When the (001) surface plane of InS6Sb3 (P21/m) (S termination above Sb and S, from the bulk band edges) is calculated with r2SCAN+rVV10, the conduction band minimum below the vacuum level is 4.5 eV.
When the (110) surface plane of Ba3CoO9Ru2 (Cmcm) (a half-occupied layer of Ba2Co2 termination above O, from the bulk band edges) is calculated with r2SCAN+U, the conduction band minimum below the vacuum level is 2.8 eV.
We ran HSE on the (001) surface of Ag2HgSiSe2S2 (C2) (ending in half a plane of Hg over Se, from the bulk band edges) and found that its ionization potential (IP) is 5.8 eV.
We ran HSE on the vacancy-S pair (V_Ga–S_As) in CuAu-type In0.5Ga0.5As (ordered alloy) (remark: S_As–v_Ga(0) may not be converged; shallow levels aren't counted) and found that its upper limit of the stable charge-state range is 0 e.
When the (011) surface plane of AgBaO3Y (P21/m) (Ba termination above O and AgO) is calculated with r²SCAN, the E_SS − E_V (filled surface states) is 0.12 eV and the tensile surface stress τ averaged over in-plane directions is 0.6 N/m.
When the (30-1) surface plane of N-diniobium pentoxide (C2/m) (O termination above NbO2) is calculated with r²SCAN, the tensile surface stress τ averaged over in-plane directions is 2.0 N/m.
When a self-trapped hole (STH) in pyrochlore lutetium stannate is calculated with r²SCAN, the self-trapping energy is 0.39 eV.
When interstitial Na (Na_i) diffusion in zinc monosulfide (F-43m) (zinc-blende, q=+1) is calculated with r²SCAN, the energy barrier for three-dimensional migration is 0.98 eV.